Computed values

| compound | symmetry | case | functional | remark | result | experimental value |
|---|---|---|---|---|---|---|
| rhombohedral ordered Ge0.5Si0.5C | R3m | at 5 GPa | DFT (PBEsol) | - | average volume per atom 11.2 Å³/atom | - |
| monoclinic dicalcium silicate (Ca2SiO4) | P21/m | - | B1WC | - | calculated minimum vertical band gap 5.738 eV | - |
| orthorhombic Ti2Cr | Cmcm | at 2 GPa | PET-OMAD-S (machine-learned potential) | without LO-TO splitting | maximum zone-center phonon frequency (no LO-TO splitting) 272 cm⁻¹ | - |
| rhombohedral lanthanum aluminate | - | +0.75% shear strain between [1-100] and [11-20] | QSGW | doubtful: the cell may not be fully relaxed | calculated minimum vertical band gap 6.292 eV | unstrained LaAlO3 (perovskite, R-3c): band gap 5.6 eV |
| orthorhombic AlBNP | Pmm2 | +1.2% uniaxial strain along [001] | DFT (PBEsol) | - | calculated band gap 0.00 eV | - |
| trigonal Sc5FeS6 | P-31m | - | r2SCAN meta-GGA | not the ground state | average volume per atom 17.6 Å³/atom | - |
| tetragonal Ag2ZnPbSe4 | I-4 | - | SevenNet-0 (machine-learned potential) | - | compression modulus 45 GPa | - |
| tetragonal Ba2AsCl | P4/mmm | - | rSCAN | - | average volume per atom 35.9 Å³/atom | - |
| WC-type molybdenum mononitride | - | +3.6% shear strain between [11-20] and [0001] | LDA+SOC | - | average DOS within approximately ±0.2 eV of the Fermi level 0.560 states/eV per atom; Fermi velocity averaged over the Fermi surface 5.943 10⁵ m/s | - |
| rhombohedral AuCrO2 | R-3m | - | BEEF-vdW | not the ground state | average volume per atom 12.6 Å³/atom | - |
| orthorhombic Ga3BP3As | Amm2 | - | DFT (PBEsol) | doubtful | low-frequency dielectric constant 13.1 | - |
| cubic Pt4In7Sn | P-43m | - | DFT (PBEsol) | doubtful | average DOS within approximately ±0.4 eV of the Fermi level 0.394 states/eV per atom; ΔH_mix relative to PtSn2 (Fm-3m) and PtIn2 (Fm-3m) -4.009 meV per atom | - |
| BaCaAg2AsP | C2/m | - | r2SCAN meta-GGA | - | volumetric mass density 5.732 g/cm³; average nearest-neighbor distance ⟨dNN⟩ 2.792 Å; unit-cell parameter a 18.34 Å; lattice constant b 4.481 Å; c-axis length 7.765 Å; lattice angle β of the conventional cell 115.0 ° | - |
| orthorhombic strontium orthosilicate (Sr2SiO4) | Fddd | - | r2SCAN meta-GGA | - | average electron effective mass 0.43 m_0 | - |
| monoclinic Ru2Pt | C2/c | - | r²SCAN+rVV10 | - | calculated band gap 0.00 eV | - |
| NaCa4B3N6 | Im-3m | - | PET-OMat-S (machine-learned potential) | without LO-TO splitting | maximum zone-center phonon frequency (no LO-TO splitting) 1739 cm⁻¹ | - |
| NiAs-type niobium monosulfide | P63/mmc | - | r2SCAN meta-GGA | - | average DOS within approximately ±0.2 eV of the Fermi level 0.662 states/eV per atom; Fermi velocity averaged over the Fermi surface 5.525 10⁵ m/s; direction-averaged ωp 6.322 eV; unscreened plasma energy in the basal plane 6.445 eV; Drude plasma energy ħω_p along the c axis 6.069 eV; orientationally averaged ρλ figure of merit 7.888 10⁻¹⁶ Ω m² | - |
| Y2ZrAs3 | I4/mmm | - | DFT-LDA | - | formation enthalpy -1.47 eV atom⁻¹ | - |
| Ag4SiGeSe2S4 | Cm | - | r2SCAN meta-GGA | - | average volume per atom 23.0 Å³/atom | - |
| cubic LiNbIrGa | F-43m | - | PET-MAD-S 1.6+D3(BJ) (machine-learned potential) | without LO-TO splitting | maximum zone-center phonon frequency (no LO-TO splitting) 397 cm⁻¹ | - |
| orthorhombic ordered Mg0.75Zn0.25O | Cmmm | - | DFT (PBEsol) | - | average volume per atom 9.4 Å³/atom | - |
| tetragonal Y2CuSn | P4/mmm | - | DFT (PBEsol) | - | average volume per atom 23.2 Å³/atom | - |
| rhombohedral Ti2PtNiGe2 | R3m | -2% uniaxial strain along [0001] | r2SCAN meta-GGA | - | unit-cell parameter a 4.115 Å; c-axis length 19.71 Å; volumetric mass density 8.530 g/cm³; average nearest-neighbor distance ⟨dNN⟩ 2.443 Å; shortest bond length from Ni to its first coordination sphere 2.383 Å; longest Ni–X distance (X = first-shell neighbor) 2.490 Å | - |
| Ta2AlCo5 | C222 | +2.4% uniaxial strain along [100] | r2SCAN meta-GGA | - | longest Al–X distance (X = first-shell neighbor) 2.750 Å; mean transverse strain ε_trans -0.563 % | - |
| rhombohedral C5P4 | R3c | at 1.5 GPa | OFR2 | - | calculated minimum vertical band gap 2.256 eV | - |
| monoclinic MoW2Ru3Ni6 | C2/m | - | HSE06 hybrid DFT | - | average DOS within approximately ±0.4 eV of the Fermi level 0.503 states/eV per atom; ΔH_mix relative to WRuNi2 (P4/mmm) and MoRuNi2 (P4/mmm) -1.496 meV per atom | - |
| LiO | P-6m2 | at 4 GPa | r2SCAN meta-GGA | - | κph(300 K) perpendicular to the c axis 9.260 W m⁻¹ K⁻¹ | - |
| tetragonal MnFe2Ni3 | P4/mmm | - | HSE06 hybrid DFT | doubtful | formation enthalpy -0.25 eV atom⁻¹ | - |
| rhombohedral KAlSbH | R3m | +1% biaxial strain in the (0001) plane | vdW-DF3-opt1 | - | calculated minimum vertical band gap 1.835 eV | - |
| trigonal Pd2In3 | P-3m1 | - | TM | - | average DOS within approximately ±0.2 eV of the Fermi level 0.294 states/eV per atom | - |
| monoclinic In2Ga3As4Sb | Cm | - | GFN1-xTB (tight binding) | - | minimum optical phonon frequency ω_min at the Γ point (imaginary modes negative) 23.01 cm⁻¹ | - |
| rhombohedral Cu2SnCl6 | R3 | -3% biaxial strain in the (0001) plane | rVV10 | - | minimum optical phonon frequency ω_min at the Γ point (imaginary modes negative) 60.87 cm⁻¹ | - |